Simulation summary

We ran transition-state theory on optB88-vdW//r2SCAN+rVV10 on the reaction [C4H9S]* + MoOCl4 → Cl* + [C4H9S]MoOCl3* at a full inhibitor layer of butanethiol (bound by BuSH → C4H9S* + ½ H2; 5.9 per nm²) on pristine Mo(110) (in-plane cell area 1.54 nm², pressure of the gas 10 Pa) (remark: not checked against measurements; each molecule is taken to wait as the bound ion; from a constrained structure, not a true saddle; the adsorbed precursor is ionized, so this holds only at about one per cell; the top may be a constrained point on the way into the layer; with estimated vibrations) and found that its log10(k/s⁻¹) from the adsorbed state at 400 °C is -4.7.